{"formula": "Rb4Au2O", "sg": "I4/mmm, no. 139", "xc": "DFT (r2SCAN)", "calculated band-gap energy [eV]": 0.56}
{"formula": "HfIr3B4", "sg": "P63/m, no. 176", "xc": "DFT (r2SCAN)", "bulk modulus B_0 [GPa]": 279}
{"formula": "C16H18NO3P", "sg": "P-1, no. 2", "xc": "r2SCAN+rVV10", "2p-projected electron count per O site in the occupied bands": 4.7, "band center ε_2p − E_VBM of occupied O states [eV]": -4.18, "2p-projected electron count per N site in the occupied bands": 4.1, "band center ε_2p − E_VBM of occupied N states [eV]": -4.52}
{"formula": "K2TlRuBr6", "sg": "P-1, no. 2", "xc": "r2SCAN+rVV10", "NN Ru–Br separation [Å]": 2.51, "NN Tl–Br separation [Å]": 3.14, "NN K–Br separation [Å]": 3.29}
{"formula": "Ca6Ge2O", "sg": "P21/c, no. 14", "xc": "DFT (r2SCAN)", "average atomic basin volume of calcium from Bader analysis [Å³]": 16.1, "average atomic basin volume of germanium from Bader analysis [Å³]": 50.0, "average atomic basin volume of oxygen from Bader analysis [Å³]": 16.6}
{"formula": "NbFeRu2", "sg": "Fm-3m, no. 225", "xc": "DFT (r2SCAN)", "σ_abs/V for a small spherical nanoparticle in water at λ = 400–700 nm [μm²/μm³]": 7.0, "σ_abs/V for a small spherical nanoparticle in water at λ = 700–1350 nm [μm²/μm³]": 3.1}
{"formula": "Y3Sc2Sn3", "sg": "P63/mcm, no. 193", "xc": "DFT (r2SCAN)", "11 component of the elastic stiffness tensor in Voigt notation [GPa]": 155, "12 component of the elastic stiffness tensor in Voigt notation [GPa]": 50.4, "13 component of the elastic stiffness tensor in Voigt notation [GPa]": 23.9, "33 component of the elastic stiffness tensor in Voigt notation [GPa]": 135, "44 component of the elastic stiffness tensor in Voigt notation [GPa]": 45.9}
{"formula": "CsIn(HPO4)2", "sg": "P-1, no. 2", "xc": "DFT (r2SCAN)", "hydrostatic pressure coefficient of the energy gap [meV/GPa]": 116, "calculated bandgap volume deformation potential α_V [eV]": -5.80, "calculated logarithmic volume derivative of the minimum direct bandgap [eV]": -5.82, "bulk modulus B [GPa]": 50.2}
{"formula": "KYB12", "sg": "Fm-3m, no. 225", "xc": "DFT (r2SCAN)", "unscreened free-carrier plasma energy ħω_p [eV]": 1.70, "lowest plasmon excitation energy [eV]": 0.55, "interband absorption onset energy [eV]": 2.01, "optical transparency window width ΔE above the plasmon [eV]": 1.46, "solar absorptance of an opaque sample [%]": 72, "T_vis of a 10 nm film [%]": 51}
{"formula": "RbOsO4F", "sg": "C2/m", "xc": "DFT (r2SCAN)", "atomization energy per atom with SOC [eV per atom]": 4.53}
{"formula": "CoCrWO6", "sg": "P42nm, no. 102", "xc": "hybrid DFT (HSE06)", "calculated band-gap energy [eV]": 2.17}
{"formula": "Sr2Pd6Sb", "sg": "C2/m, no. 12", "xc": "DFT (r2SCAN)", "intraband plasma frequency [eV]": 3.75, "root-mean-square Fermi velocity [×10⁵ m/s]": 4.67, "bulk resistivity × electron mean free path [×10⁻¹⁶ Ω m²]": 17.7, "min. plasma freq. [eV]": 3.26, "ω_p,max [eV]": 4.48, "ρλ along the most favorable axis [×10⁻¹⁶ Ω m²]": 13.0}
{"formula": "PtIn3", "sg": "Cmcm, no. 63", "xc": "DFT (r2SCAN)", "unscreened free-carrier plasma energy ħω_p [eV]": 5.26, "lowest of the three principal unscreened plasma energies [eV]": 4.88, "lowest plasmon excitation energy [eV]": 12.56, "plasmonic figure of merit −ε′/ε″ at 633 nm": 0.60, "solar absorptance of an opaque sample [%]": 30, "T_vis of a 10 nm film [%]": 15}
{"formula": "Ba2MgAu4Sn3", "sg": "P-4m2, no. 115", "xc": "DFT (r2SCAN)", "g(E_F) [per eV per atom]": 0.39}
{"formula": "Cs2TlI5", "sg": "I4mm, no. 107", "xc": "r2SCAN+rVV10", "heat of formation [eV per atom]": -1.05}
{"formula": "NaC3H2O3N3·H2O", "sg": "P-1, no. 2", "xc": "r2SCAN + SOC", "valence-band spin-splitting energy [meV]": 0.00, "valence-band linear Rashba/Dresselhaus spin-splitting coefficient [eV Å]": 0.00, "conduction-band spin splitting [meV]": 0.00, "spin-splitting coefficient α_CB [eV Å]": 0.00}